DFT results

Compound & Symmetry & Case & Method & Remark & Result \\
\hline
Ir3Ni3W2 & P-6m2, No. 187 & - & GGA-PBEsol & - & density of states within about 0.2 eV of the Fermi level 0.763 states/eV per atom \\
W2Zr3 & I4/mmm, No. 139 & lattice parameters set to Ta3W2 values & r²SCAN & - & density of states within about 0.2 eV of the Fermi level 1.345 states/eV per atom \\
K2BaIrO5 & Immm & at 2 GPa & r2SCAN-L & - & density of states within about 0.2 eV of the Fermi level 0.731 states/eV per atom \\
Al2AsGaP2 & I4mm, No. 107 & - & WC & - & density of states within about 0.2 eV of the Fermi level 0.422 states/eV per atom \\
CuHfSn & P63/mmc, No. 194 & - & rVV10 & - & density of states within about 0.2 eV of the Fermi level 0.356 states/eV per atom \\
AlC2STi4 & P-6m2, No. 187 & - & LDA & - & density of states within about 0.2 eV of the Fermi level 0.287 states/eV per atom \\
Co2Fe3Mn & Pm, No. 6 & - & optB88-vdW & - & density of states within about 0.2 eV of the Fermi level 1.178 states/eV per atom; spin polarisation near the Fermi level 11.59 %; largest spin moment on one atom 2.479 μB \\
AlIn3P4 & R-3m, No. 166 & - & HSE06 & doubtful & density of states within about 0.2 eV of the Fermi level 0.339 states/eV per atom \\
PSe5Zr4 & C2/m, No. 12 & (001) in-plane biaxial strain of +2.4% & r2SCAN+D3(BJ)-ATM+SOC & - & density of states within about 0.2 eV of the Fermi level 0.369 states/eV per atom \\
B4GaP5 & R3m, No. 160 & (0001) in-plane biaxial strain of -1% & r²SCAN & - & density of states within about 0.2 eV of the Fermi level 0.085 states/eV per atom; energy relative to the unstrained cell 2.932 meV/atom; mean in-plane stress, positive in tension -3.258 GPa \\
Ti2GaN & P63/mmc & +2.25% uniaxial strain along [0001] & TASK & - & density of states within about 0.2 eV of the Fermi level 0.372 states/eV per atom \\
Co4FePt & P6/mmm, No. 191 & - & optB88-vdW & - & density of states within about 0.2 eV of the Fermi level 0.855 states/eV per atom; spin polarisation near the Fermi level -68.55 %; largest spin moment on one atom 2.656 μB \\
Ir2Ni & P-3m1, No. 164 & (11-20) in-plane biaxial strain of +1.5% & r2SCAN+rVV10 & - & density of states within about 0.2 eV of the Fermi level 1.210 states/eV per atom; mean Fermi velocity 4.159 10⁵ m/s; energy relative to the unstrained cell 11.94 meV/atom; mean in-plane stress, positive in tension 9.556 GPa \\
Hf5Ir & Cmmm, No. 65 & pressurized to 4 GPa & r²SCAN & - & density of states within about 0.2 eV of the Fermi level 1.110 states/eV per atom \\
HgSeSnTe & P3m1, No. 156 & - & LDA & - & density of states within about 0.2 eV of the Fermi level 0.263 states/eV per atom \\
Co2Ir3Mo & P-6m2, No. 187 & lattice parameters set to MoCu3Co2 values & HLE17 & - & density of states within about 0.2 eV of the Fermi level 0.728 states/eV per atom; spin polarisation near the Fermi level -30.94 %; largest spin moment on one atom 1.818 μB \\